## single antimony atom on the (111) face of gold
transition-state theory on r²SCAN+rVV10 results
remark: this method missed its lab check on barriers
Γ_hop per path in the easiest direction at 25 °C: 5.6e+08 s⁻¹
Γ_hop per path in the easiest direction at 100 °C: 3e+09 s⁻¹
Γ_hop per path in the easiest direction at 250 °C: 2.1e+10 s⁻¹
Γ_hop per path in the easiest direction at 400 °C: 6e+10 s⁻¹

## single gallium atom on the (100) face of copper
transition-state theory on r²SCAN+rVV10 results
remark: this method missed its lab check on barriers
Γ_hop per path in the easiest direction at 25 °C: 60000 s⁻¹
Γ_hop per path in the easiest direction at 100 °C: 2.3e+06 s⁻¹
Γ_hop per path in the easiest direction at 250 °C: 1.4e+08 s⁻¹
Γ_hop per path in the easiest direction at 400 °C: 1.4e+09 s⁻¹

## Ir single adatom on graphene, 1.5% biaxial stretch
transition-state theory on rev-vdW-DF2 with r²SCAN+rVV10's prefactor results
remark: the same calculation in r2SCAN+rVV10 missed its lab check on barriers; only a scale, as the barrier is under 3 kT
Γ_hop per path in the easiest direction at 25 °C: 6.6e+11 s⁻¹
Γ_hop per path in the easiest direction at 100 °C: 7.4e+11 s⁻¹
Γ_hop per path in the easiest direction at 250 °C: 8.4e+11 s⁻¹
Γ_hop per path in the easiest direction at 400 °C: 9.1e+11 s⁻¹

## single tin atom on the (111) face of rhodium
transition-state theory on RPBE with PBEsol's prefactor results
remark: the same calculation in r2SCAN+rVV10 missed its lab check on barriers
Γ_hop per path in the easiest direction at 25 °C: 2.1e+10 s⁻¹
Γ_hop per path in the easiest direction at 100 °C: 5e+10 s⁻¹

## single Ta adatom on 1.5% biaxially tensile-strained Ir(111)
transition-state theory on r²SCAN+rVV10 results
remark: not checked against measurements
Γ_hop per path in the easiest direction at 25 °C: 260 s⁻¹
Γ_hop per path in the easiest direction at 100 °C: 26000 s⁻¹
Γ_hop per path in the easiest direction at 250 °C: 5.1e+06 s⁻¹
Γ_hop per path in the easiest direction at 400 °C: 9.5e+07 s⁻¹

## a single Pt adatom on two layers of pseudomorphic Ag on Pt(111)
transition-state theory on RPBE with PBEsol's prefactor results
remark: not checked against measurements; the added element's arrangement is assumed; only a scale, as the barrier is under 3 kT
Γ_hop per path in the easiest direction at 250 °C: 2e+11 s⁻¹
Γ_hop per path in the easiest direction at 400 °C: 3.3e+11 s⁻¹

## single gallium atom on the (0001) face of cobalt
transition-state theory on r²SCAN+rVV10 with RPBE's prefactor results
remark: this method missed its lab check on barriers; only a scale, as the barrier is under 3 kT
Γ_hop per path in the easiest direction at 400 °C: 8.7e+10 s⁻¹